Simulation summary

SnSi5C6 (C2), at 15 GPa by GFN1-xTB (tight binding) → volume 10.8 Å³/atom
Pb3ZrTi2O9 (Cmm2) by SevenNet-0 (machine-learned potential) → bulk modulus 64 GPa
Ba2PbMoO6 (P4/mmm) by DFT (PBEsol) → net magnetic moment 0.00 μB/atom
ZrTe2, sheet by DFT (PBE) → lattice constant a 3.977 Å, mean distance to the nearest neighbour 2.916 Å, height between the outermost atoms 3.596 Å, shortest distance from Zr to its first shell of neighbours 2.916 Å, longest distance from Zr to its first shell of neighbours 2.916 Å